First-principles data

- Mo(acac)2* + O* → Mo(CH3C(O)CHC(CH2)O)(acac)* + OH* on Mo(321), acac: acetylacetonate: harmonic transition-state theory on r2SCAN+rVV10//rev-vdW-DF2 (remark: the same calculation in rev-vdW-DF2 missed its lab check on barriers) common logarithm of the rate constant of the forward reaction in s⁻¹ per site, at 200 °C and unit coverages 2.8, common logarithm of the rate constant of the forward reaction in s⁻¹ per site, at 300 °C and unit coverages 4.6, common logarithm of the rate constant of the forward reaction in s⁻¹ per site, at 400 °C and unit coverages 5.8, log₁₀(k_−1/s⁻¹), reverse step, per site with θ = 1 for each reacting adsorbate, T = 300 °C 3.4
- β-silicon nitride (P6_3/m, no. 176), Os substituting for Si, overall spin moment 1 μB when the defect charge is -5, 0 μB when it is -6: DFT (r2SCAN) (remark: an unsure charge correction; this method missed its lab check) (5-/6-) transition level above the valence band 4.79 eV, (5-/6-) transition level below the conduction band 0.20 eV
- amorphous In-Ga-O with In:Ga = 1:2, O atom (bonded to 1 In and 3 Ga; 3.70 Å from the defect) at an O vacancy holding one H (charge +1; as H on metal; the missing O was bonded to 1 In and 2 Ga; nearest metals Ga at 1.9 Å, Ga at 2.0 Å, In at 2.3 Å, In at 3.3 Å and Ga at 3.5 Å): DFT (r2SCAN) (remark: not checked against measurements; a learned potential made the glass; without the cell's charged background, about 0.2 eV higher per unit of positive charge; with the core hole its sign may differ) initial-state O 1s core-level binding energy shift relative to the O average in the defect-free film -0.10 eV, initial-state O 1s core-level binding energy shift relative to the same atom in the defect-free structure 0.04 eV
- amorphous In-Zn oxide (In:Zn = 1:3), O atom (bonded to 2 In and 2 Zn; 3.91 Å from the defect) at an O vacancy holding one H (charge -1; as H on metal; the missing O was bonded to 1 In and 3 Zn; nearest metals Zn at 1.5 Å, Zn at 1.7 Å, Zn at 1.8 Å, Zn at 2.6 Å and Zn at 2.9 Å): DFT (r2SCAN) (remark: not checked against measurements; a learned potential made the glass; metals trap two of the electrons, and in HSE06 such forms are almost never as stable as charge +1; without the cell's charged background, about 0.2 eV higher per unit of positive charge; with the core hole its sign may differ) initial-state O 1s core-level binding energy shift relative to the O average in the defect-free film -0.39 eV, initial-state O 1s core-level binding energy shift relative to the same atom in the defect-free structure -0.32 eV